Relaxed structures from a DFT study of interstitial Ti in HfO2 (P21/c)

They can include metastable forms, forms that only their symmetry keeps from distorting, and reference structures, such as a clean host or a free molecule. Many lattices were held, and may come from another functional. Learned potentials proposed many of the starting structures, and made any amorphous part.

A supercell with the defect (48 Hf, 96 O and 1 Ti atoms), relaxed in r2SCAN:
145
Lattice="-4.2489 10.3633 -5.2169 4.2489 10.3633 5.2169 11.0918 -5.1816 -5.2374" pbc="T T T"
Hf 7.758 5.397 -8.917
O 6.176 6.512 -7.955
O 6.675 3.856 -7.731
O 6.661 9.027 -7.749
O 8.486 0.884 -7.027
O 3.359 6.031 -7.013
O 8.5 6.062 -7.029
O 8.484 11.247 -7.049
Hf 5.09 4.964 -6.76
Hf 5.091 10.146 -6.768
Hf 7.325 2.394 -6.317
Hf 2.183 7.553 -6.314
Hf 7.318 7.562 -6.326
O 3.923 8.616 -6.074
O 9.019 -1.719 -6.033
O 3.912 3.441 -6.049
O 9.074 3.465 -6.034
O -1.208 8.646 -6.027
O 9.005 8.676 -6.036
O 5.735 6.432 -5.359
O 5.741 11.627 -5.36
O 10.844 11.638 -5.353
O 10.843 -3.924 -5.348
O 10.842 1.244 -5.344
O 5.748 1.264 -5.34
O 0.612 6.434 -5.326
O 10.672 6.492 -5.255
O 0.623 11.61 -5.327
O 6.227 9.124 -5.163
O 6.221 3.927 -5.124
O 1.114 9.106 -5.114
O 8.051 1.747 -4.409
O 2.937 6.901 -4.423
O 7.989 6.964 -4.386
O -2.172 12.081 -4.413
O 2.95 12.073 -4.441
O 8.06 12.104 -4.434
Hf 9.772 2.81 -4.155
Hf 4.683 7.957 -4.184
Hf 9.781 13.183 -4.151
Hf 9.775 -2.376 -4.144
Hf 4.651 2.797 -4.147
Hf -0.46 7.995 -4.131
Hf 9.747 8.02 -4.124
Hf -0.452 13.17 -4.128
Hf 4.655 13.172 -4.143
Hf 6.905 10.582 -3.752
Hf 6.874 0.22 -3.703
Hf 11.992 0.219 -3.721
Hf 1.766 5.399 -3.707
Hf 6.874 5.396 -3.713
Hf 1.781 10.578 -3.718
Hf 11.976 10.593 -3.71
Hf 6.865 15.762 -3.688
Hf 11.797 5.428 -3.57
O 3.519 9.488 -3.489
O 8.601 -0.85 -3.448
O 3.477 4.299 -3.436
O 8.613 4.346 -3.442
O -1.611 9.499 -3.396
O 8.622 9.565 -3.438
O 3.473 14.663 -3.413
O 8.599 14.683 -3.434
O 5.362 11.71 -2.764
O 5.288 1.328 -2.732
O 10.421 1.338 -2.747
O 0.187 6.519 -2.72
O 5.284 6.489 -2.74
O 0.205 11.681 -2.703
O 10.419 11.722 -2.729
O 5.294 16.881 -2.707
O 10.302 6.6 -2.63
O 5.901 8.956 -2.598
O 5.786 -1.331 -2.504
O 0.676 3.845 -2.503
O 5.792 3.829 -2.519
O 10.853 3.843 -2.483
O 0.731 9.037 -2.495
O 10.92 9.063 -2.496
O 0.658 14.203 -2.508
O 5.782 14.211 -2.493
O 2.645 11.308 -1.874
O 2.489 0.863 -1.818
O 7.61 0.862 -1.814
O 2.496 6.007 -1.813
O 7.577 5.997 -1.791
O 12.688 6.063 -1.767
O 7.596 11.212 -1.797
O 2.493 16.414 -1.801
Hf 4.389 10.129 -1.684
Hf 4.214 -0.216 -1.534
Hf -0.9 4.959 -1.515
Hf 4.23 4.952 -1.537
Hf 9.299 4.971 -1.49
Hf -0.83 10.186 -1.497
Hf 9.333 10.161 -1.526
Hf -0.89 15.336 -1.526
Hf 4.201 15.318 -1.515
Hf 1.327 2.371 -1.088
Hf 6.431 2.366 -1.1
Hf 11.553 2.375 -1.104
Hf 1.314 7.51 -1.11
Hf 6.45 7.54 -1.106
Hf 11.523 7.59 -1.056
Hf 6.438 12.741 -1.091
Hf 1.319 17.927 -1.095
Hf 1.265 12.722 -1.035
O 3.102 8.558 -0.91
O 3.054 3.444 -0.812
O 8.148 3.449 -0.815
O 13.268 3.473 -0.828
O 8.194 8.605 -0.84
O 3.02 13.828 -0.776
O 4.874 6.415 -0.115
O 9.973 6.428 -0.074
Ti 2.482 10.349 -0.064
O 4.781 11.601 -0.11
O 0.254 3.921 0.104
O 5.366 3.911 0.102
O 10.466 3.925 0.115
O 0.363 9.112 0.108
O 5.453 9.072 0.055
O 10.465 9.115 0.117
O 0.232 14.316 0.114
O 5.364 14.29 0.107
O 0.25 19.484 0.102
O 2.089 6.898 0.782
O 7.188 6.885 0.804
O 12.283 6.926 0.829
O 7.154 12.083 0.792
O 2.063 17.282 0.805
O 2.028 12.124 0.886
Hf 3.83 7.971 1.044
Hf 8.891 7.981 1.088
Hf 3.801 13.208 1.1
Hf 6.003 5.383 1.522
Hf 5.984 10.561 1.505
O 2.61 4.31 1.796
O 2.519 9.473 1.809
O 7.715 9.491 1.79
O 2.609 14.697 1.812
O 4.445 6.525 2.492
O 4.409 11.694 2.491
O 4.901 9.044 2.689
Hf 3.338 10.163 3.701
